DFT (r2SCAN) run on Yb₂AlSi₂ [No. 127] finished: ρ = 7.15 g cm⁻³, energy relative to competing phases = -24 meV/atom, atomisation energy per atom = 4.05 eV/atom, electronic DOS g(EF) = 0.92 per eV per atom
DFT (r2SCAN) run on Pd₄Pt₄Ag [No. 139] finished: ρ = 15.86 g cm⁻³, energy relative to competing phases = 31 meV/atom, atomisation energy per atom = 4.67 eV/atom, electronic DOS g(EF) = 1.41 per eV per atom
r²SCAN+rVV10 run on ZnPbSbAs [Cc] finished: ρ = 6.67 g cm⁻³, energy relative to competing phases = 97 meV/atom, atomisation energy per atom = 2.69 eV/atom, electronic DOS g(EF) = 0.05 per eV per atom
r²SCAN+rVV10 run on Cs3Au2Br11 [P21/c] finished: ρ = 5.01 g cm⁻³, energy relative to competing phases = -7 meV/atom, atomisation energy per atom = 2.59 eV/atom
DFT (r2SCAN) run on TiWB [No. 63] finished: ρ = 10.95 g cm⁻³, energy relative to competing phases = 7 meV/atom, atomisation energy per atom = 6.89 eV/atom, electronic DOS g(EF) = 0.45 per eV per atom
DFT (r2SCAN) run on AgGa₅Se₄S₄ [No. 81] finished: ρ = 4.60 g cm⁻³, energy relative to competing phases = 15 meV/atom, atomisation energy per atom = 3.48 eV/atom
DFT (r2SCAN) run on GdHf₂N₃ [No. 164] finished: ρ = 12.19 g cm⁻³, energy relative to competing phases = 12 meV/atom, atomisation energy per atom = 7.08 eV/atom, electronic DOS g(EF) = 0.25 per eV per atom
DFT (r2SCAN) run on ScC [No. 62] finished: ρ = 3.81 g cm⁻³, energy relative to competing phases = 8 meV/atom, atomisation energy per atom = 6.40 eV/atom, electronic DOS g(EF) = 0.27 per eV per atom [experiment: ScC (Fm-3m): density = 3.59 g/cm³]
DFT (r2SCAN) run on Cu2CdSnSeS3 [Cm] finished: ρ = 5.04 g cm⁻³, energy relative to competing phases = 17 meV/atom, atomisation energy per atom = 3.44 eV/atom
r²SCAN+rVV10 run on Sb₃AsTe₆ [No. 11] finished: ρ = 5.96 g cm⁻³, energy relative to competing phases = 42 meV/atom, atomisation energy per atom = 2.70 eV/atom
DFT (r2SCAN) run on Ta2Se [P4/nmm] finished: ρ = 12.50 g cm⁻³, energy relative to competing phases = 6 meV/atom, atomisation energy per atom = 6.67 eV/atom, electronic DOS g(EF) = 0.68 per eV per atom
r²SCAN+rVV10 run on AlN finished: ρ = 3.29 g cm⁻³, energy relative to competing phases = -1665 meV/atom, atomisation energy per atom = 5.96 eV/atom [experiment: density = 3.3 g/cm³ (ceramic, AlN > 97%), cohesive energy = 5.79 eV per atom (four-coordinate structure)]